Calculated properties

Crystal, System, Theory, Remark, Result
interstitial molecular N2 in amorphous In-Ga-Zn-O with In:Ga:Zn of 2:1:2, "at a site beside a void where it rests at charge 0 as an N2 molecule, with N bonded to In at 2.48 Å, and N bonded to Zn at 2.38 Å, Fermi level at the conduction band minimum, against N2 gas", HISS, a learned potential made the glass; not checked against measurements; without dispersion; one site in one model; includes a lasting rearrangement of the glass, formation energy of the defect in the 0 charge state 1.46 eV
atomic H on O-precovered Ru(0001) (3.9 O/nm²), 1.02 nm² cell, RPBE//rev-vdW-DF2, the same calculation in rev-vdW-DF2 missed its lab check on clean surfaces, reaction energy of formation from gaseous H2 -0.19 eV; ΔΔE_ads vs. clean surface (positive = weaker binding) 0.29 eV
CH2* on Al/Co-terminated CoAl(110), -, RPBE//rev-vdW-DF2, the same calculation in rev-vdW-DF2 missed its lab check, ΔE_form (ref. CH4(g) and H2(g)) 1.26 eV
Si2* on Mo(110), -, optB88-vdW//rev-vdW-DF2, the same calculation in rev-vdW-DF2 missed its lab check, ΔE_form (ref. SiH4(g) and H2(g)) -2.13 eV
interstitial molecular O2 in amorphous In-Ga-Zn-O with In:Ga:Zn of 2:3:1, "at a site beside a void where it rests at charge 0 as a triplet O2 molecule, with O bonded to no metal, and O bonded to no metal, Fermi level at the conduction band minimum, against O2 gas", DD-PBE0, "a learned potential made the glass; not checked against measurements, and a related check on crystals missed; without dispersion; one site in one model; includes a lasting rearrangement of the glass", formation energy of the defect in the -1 charge state 0.11 eV
F_O defect in a-In-Ga-Zn-O with a cation ratio of In:Ga:Zn = 1:3:2, "at an O site originally bonded to Ga at 1.86 Å, Ga at 1.87 Å, Ga at 2.19 Å, In at 2.30 Å, Fermi level at the conduction band minimum, against ½F2 and ½O2", HISS, "a learned potential made the glass; not checked against measurements; one site in one model; the ion has left its site, so it's more like an interstitial near a neutral vacancy", formation energy of the defect in the -1 charge state -0.09 eV
interstitial hydrogen close to the interface of o-Hf0.5Zr0.5O2(100) with amorphous SiO2, "2.7 Å into the amorphous SiO2 from interface 2, bonded to 1 O at charge +1, bonded to 1 Si + 1 Zr at charge -1, Fermi level at the VBM of orthorhombic Hf0.5Zr0.5O2, against H2 molecules", HISS, one site in one model; not checked against measurements, "formation energy, charge state +1 -4.94 eV; formation energy, charge state 0 2.26 eV"
interstitial N2 in amorphous In-Zn-O (In:Zn = 2:1), "at a site beside a void where it rests at charge 0 as an N2 molecule, with N bonded to Zn at 2.43 Å, and N bonded to no metal, Fermi level at the conduction band minimum, against N2 gas", DFT (r2SCAN), a learned potential made the glass; not checked against measurements; without dispersion; one site in one model, formation energy of the defect in the 0 charge state 1.65 eV